Simulation summary

* In2Se3 [Cmc21], carriers: electrons: HSE06 with spin-orbit coupling where it matters, over all directions conduction-band effective mass 0.28 m0 [experimental value: In2Se3 (phase not stated): electron mass 0.24 m_e]
* InSbS<sub>3</sub> [Pnma], carriers: electrons: HSE06 with spin-orbit coupling where it matters, over all directions conduction-band effective mass 0.57 m0
* NaHf(CN<sub>2</sub>)N [Cmme]: r²SCAN, without spin-orbit coupling, over all directions conduction-band effective mass 0.60 m0
* cubic potassium metatantalate, carriers: electrons: HSE06 without spin-orbit coupling, over all directions conduction-band effective mass 0.46 m0 [experimental value: electron mass 0.8 m_e (perovskite, density-of-states, Seebeck coefficient)]
* MgCdZn2Te4 [Pm], carriers: both: HSE06 with spin-orbit coupling where it matters, over all directions conduction-band effective mass 0.14 m0
* Zr<sub>3</sub>W<sub>3</sub>Sb<sub>4</sub>Te<sub>10</sub> [R3m], carriers: electrons: HSE06 with spin-orbit coupling where it matters, over all directions conduction-band effective mass 0.67 m0
* α-germanium(II) selenide: HSE06 with spin-orbit coupling where it matters, over all directions conduction-band effective mass 0.27 m0
* thallous tungstate (Tl<sub>2</sub>WO<sub>4</sub>) [Pnma]: r²SCAN, without spin-orbit coupling, over all directions conduction-band effective mass 0.77 m0
* Sr<sub>2</sub>MgTeO<sub>6</sub> [C2/m]: r²SCAN, without spin-orbit coupling, over all directions conduction-band effective mass 0.46 m0
* NdCrS<sub>3</sub> [Pnma]: r²SCAN, over all directions conduction-band effective mass 0.52 m0
* GaAlSi2As2 [P63mc]: r²SCAN+rVV10, without spin-orbit coupling, over all directions conduction-band effective mass 0.36 m0
* GaAlGeSiAs2 [P63mc]: r²SCAN+rVV10, without spin-orbit coupling, over all directions conduction-band effective mass 0.34 m0
* ordered In<sub>0.5</sub>Ga<sub>0.5</sub>F<sub>3</sub> [Pn-3], carriers: electrons: HSE06 with spin-orbit coupling where it matters conduction-band effective mass 0.51 m0
* Ca<sub>3</sub>Lu<sub>2</sub>Si<sub>3</sub>O<sub>12</sub> [Ia-3d]: r²SCAN, without spin-orbit coupling, over all directions conduction-band effective mass 0.65 m0
* Li<sub>2</sub>InPO<sub>2</sub>N<sub>2</sub> [Pmn2<sub>1</sub>]: r²SCAN, without spin-orbit coupling, over all directions conduction-band effective mass 0.40 m0
* Tl<sub>2</sub>NiMnO<sub>6</sub> [Ibca]: r²SCAN+U, without spin-orbit coupling, over all directions conduction-band effective mass 1.08 m0
* InSiPS [Cmc21]: HSE06 with spin-orbit coupling where it matters, over all directions conduction-band effective mass 0.41 m0
* CdZnSe2 [I-42d], carriers: both: HSE06 with spin-orbit coupling where it matters conduction-band effective mass 0.13 m0
* LiZnInAsP [Pmm2]: r²SCAN, without spin-orbit coupling conduction-band effective mass 0.09 m0
* magnesium dimolybdate (MgMo<sub>2</sub>O<sub>7</sub>) [P2<sub>1</sub>/c]: DFT (r2SCAN) conduction-band effective mass 3.56 m0
* ZrSe3 [P21/m]: HSE06 with spin-orbit coupling where it matters, over all directions conduction-band effective mass 0.36 m0
* Cs<sub>2</sub>Zn<sub>3</sub>Se<sub>4</sub> [Ibam]: DFT (r2SCAN) conduction-band effective mass 0.23 m0
* Ag<sub>2</sub>Zn<sub>2</sub>SiO<sub>5</sub> [C2]: r²SCAN, without spin-orbit coupling, over all directions conduction-band effective mass 0.30 m0
* Tl2SrTe2 [R-3m], carriers: both: HSE06 with spin-orbit coupling where it matters, over all directions conduction-band effective mass 0.34 m0